Calculated properties

Hf2ZrVS8 (P2/m), N substituting for S (next to 2 Hf and 1 V), 1 in 16; HISS; net spin moment of the cell 1 μB; largest spin moment on one atom 1.089 μB
Ge1 Hg1 Rb2 Se4(1 0 0) slab (No. 82), 7.7 Å thick film; HSE; electron affinity 3.37 eV
K2 S2 Se2 Sr1 Zn2 (No. 8); vdW-DF-cx (remark: doubtful: it includes the strain energy of another functional's geometry); energy of formation -1.26 eV per atom
Bi2 Co2 Sc1 Ta1 (No. 31), Lu_Sc, 1/4 substitution; GGA-PBEsol; calculated widest gap near the Fermi level 0.769 eV; calculated gap between filled and empty levels 0.769 eV
Cu2 K1 Se4 Ta1 (No. 6), neutral Ar_i, cell size N_atoms = 32; r²SCAN; calculated widest gap near the Fermi level 1.930 eV; calculated gap between filled and empty levels 1.930 eV
Ge1 Rb2 Se4 Zn1 (No. 121), P_Se, 1/16 substitution; DD-r²SCANH; calculated widest gap near the Fermi level 1.991 eV; calculated gap between filled and empty levels 1.991 eV; net spin moment of the cell 1 μB; largest spin moment on one atom 0.462 μB
TlCrOsO6 (P312), (11-20) surface, 7.6 Å film; HSE; net moment 0.11 μB per atom
ordered Ga0.8Al0.2P0.6Sb0.4(0 1 0) slab (No. 8), 6.1 Å thick film; r²SCAN; electron affinity 4.84 eV
BeHfSi (P63/mmc), (11-20) surface, 7.4 Å film; r²SCAN; work function 4.68 eV
Ac1 I1 Pt1, nanosheet; r²SCAN; electron affinity 3.95 eV
Hf1 Sc1 Zr2 (No. 123); GGA-PBEsol; density of states within about 0.4 eV of the Fermi level 1.380 states/eV per atom
Au1 Ir1 Rh1 Zn3 Zr3 (No. 143), Fe_Ir, 1/6 substitution; N12 (remark: doubtful: it includes the strain energy of another functional's geometry); substitution energy 1.39 eV
Ag2 O4 P1(0 0 1) slab (No. 70), 8.9 Å thick film; HSEsol; density of states within about 0.2 eV of the Fermi level 0.242 states/eV per atom
ordered In0.75Ga0.25As0.25P0.25Sb0.5 (No. 38); PET-MAD-S 1.6+D3(BJ) (machine-learned potential); shear modulus (Hill average) 25.05 GPa; Young's modulus (Hill average) 64.95 GPa; highest zone-centre vibration of the computed cell 286.2 cm⁻¹; energy of mixing from In3GaAs2Sb2 and In3GaP2Sb2 in the Amm2 structure 12.19 meV/atom; Poisson's ratio (Hill average) 0.296; Vickers hardness (empirical estimate) 3.783 GPa
F3 In1 Tl1(1 1 0) slab (No. 12), 16.7 Å thick film; HSE; electron affinity 2.95 eV
Mo15 Ta1 (No. 221), Pb_Mo (site 2 of 4), 1/30 substitution; SOGGA; density of states within about 0.4 eV of the Fermi level 0.589 states/eV per atom
C1 Ge1 Si1 Sn1(0 1 0) slab (No. 25), 16.9 Å thick film; HSE (remark: doubtful: it includes the strain energy of another functional's geometry); surface energy 1.20 J/m²
Ba2SnBiO6 (Fm-3m); LDA; density of states within about 0.4 eV of the Fermi level 0.110 states/eV per atom
Pd3Ag4 (Immm); EAM (force field); volume 15.9 Å³ per atom
Sr2B2S5 (P1), K substituting for Sr (8-fold site), 1 in 8; DD-r²SCANH; calculated widest gap near the Fermi level 2.440 eV; calculated gap between filled and empty levels 2.097 eV; net spin moment of the cell 1 μB; largest spin moment on one atom 0.361 μB
Cr1 Cu3 Pt4 (No. 12), Pd_Cu (next to 4 Cr and 8 Pt), 1/12 substitution; HSE (remark: doubtful: the average over energy may be far from the value at the Fermi level itself, and can even change the other way); spin polarisation near the Fermi level 18.67 %
In3 N8 Sc4 Y1 (No. 10); r²SCAN; lattice constant a 7.918 Å; lattice constant b 3.273 Å; lattice constant c 8.033 Å
Y2ZnSn (P21/m); BEEF-vdW; density of states within about 0.2 eV of the Fermi level 1.055 states/eV per atom
Mg1 S8 V4 (No. 216); PBEsol+DMFT; largest lasting moment of a d shell in the paramagnet 0.846 μB; largest instantaneous moment of a d shell 1.946 μB
Np1 Pt1 (No. 63); rMS-RPBEl; net moment 1.97 μB per atom
Sb3 Sn1(0001) slab (No. 166), 11.0 Å thick film; r²SCAN+SOC; work function 4.62 eV
Nb1 Se2 (No. 187), Ti_Nb (site 3 of 3), 1/12 substitution; HSE06+D3(BJ); largest spin moment on one atom 0.721 μB
Hf1 Ni4 Si2 (No. 136); GAM; density of states within about 0.4 eV of the Fermi level 0.749 states/eV per atom
C1 Hf1 N1 Zr1 (No. 156), neutral V_N (next to 6 Zr), cell size N_atoms = 32; GGA-PBEsol; density of states within about 0.4 eV of the Fermi level 0.264 states/eV per atom
Au3 Pt1, (110)-cut slab, around 8 Å thick, {100} surface in the parent cubic setting; HSE; density of states within about 0.2 eV of the Fermi level 0.252 states/eV per atom
P1 V1(1 0 0) slab (No. 109), 14.1 Å thick film; r²SCAN+rVV10; work function 4.85 eV
Pt3 Sn1(0001) slab (No. 194), 6.9 Å thick film; GGA-PBEsol; surface energy 1.35 J/m²